In the lab, SbTaO4 (stibiotantalite, Pna21) shows a density of 7.53 g/cm³ (calculated from X-ray cell). According to r2SCAN, SbTaO4 (#36) has a density of 7.343 g/cm³, a mean distance to the nearest neighbour of 1.958 Å, a lattice constant a of 3.929 Å, a lattice constant b of 14.72 Å, a lattice constant c of 5.735 Å and a mean distance from the Ta site to its 6 nearest neighbours of 1.996 Å. According to mBJ, Cu2InAlO4 (#10) has a calculated band gap of 1.32 eV. According to WC, In2SnF6 (#12) has a volume of 18.2 Å³ per atom. At the HSE06 level, SrMgAg5 (#119) (+0.5% biaxial strain in the (001) plane) shows a calculated band gap of 0.00 eV. According to HSE06, PbGeSeO6 (#149) (-1.5% uniaxial strain along [0001]) has a lattice constant a of 4.924 Å, a lattice constant c of 5.434 Å, a density of 6.619 g/cm³, a mean distance to the nearest neighbour of 1.890 Å, a shortest distance from Pb to its first shell of neighbours of 2.537 Å and a longest distance from Pb to its first shell of neighbours of 2.537 Å. At the PBEsol level, Co4Ni3Ga (I4/mmm) (on the lattice of Pt4Ni3Ga) shows a mean distance to the nearest neighbour of 2.586 Å and a mean distance from the Co site to its 12 nearest neighbours of 2.655 Å. According to SOGGA11, C6H8Cl6Cu2N4 (#2) (-2.4% biaxial strain in the (001) plane, other dimensions held) (remark: not the ground state) has a calculated band gap of 0.23 eV. At the EAM (force field) level, Fe5CoPt6 (#71) (remark: without LO-TO splitting) shows a top optical phonon of 235 cm⁻¹. According to PBEsol, La2CrCu3P4 (P-4m2) has a volume of 16.4 Å³ per atom. According to r2SCAN, SnHg4Se2Te3 (#160) has a calculated band gap of 0.00 eV. At the r2SCAN level, D022 NbAl3 (+0.75% shear strain between [100] and [001]) shows a density of states within about 0.2 eV of the Fermi level of 0.147 states/eV per atom, an energy relative to the unstrained cell of 0.319 meV/atom and a shear stress of 0.866 GPa. According to SevenNet-0 (machine-learned potential), Nd2MnO4 (#139) (remark: without LO-TO splitting) has a top optical phonon of 459 cm⁻¹. According to r²SCAN+rVV10, ZrMo2Se4Te2 (#8) (-1.5% biaxial strain in the (010) plane) has a volume of 23.5 Å³ per atom. According to r2SCAN, Ta5VCo10 (#71) (+3% biaxial strain in the (001) plane) (remark: doubtful: it relaxed to a cell whose proportions differ from the given one's by over 8%) has a density of states within about 0.4 eV of the Fermi level of 0.567 states/eV per atom, a spin polarisation near the Fermi level of 37.03 %, a largest spin moment on one atom of 1.729 μB, an energy relative to the unstrained cell of 24.41 meV/atom and a mean in-plane stress, positive in tension of 9.433 GPa. At the HSE06 level, Ba2SrTlO (#123) shows an elastic constant C33 of 64.32 GPa, an elastic constant C44 of 27.48 GPa, a Poisson's ratio (Hill average) of 0.239, a longitudinal speed of sound in a polycrystal of 3.178 km/s, a transverse speed of sound in a polycrystal of 1.862 km/s and an elastic Debye temperature of 194.0 K. According to HSE06, Cd5Hg2STe6 (#8) has a calculated smallest direct gap of 0.961 eV.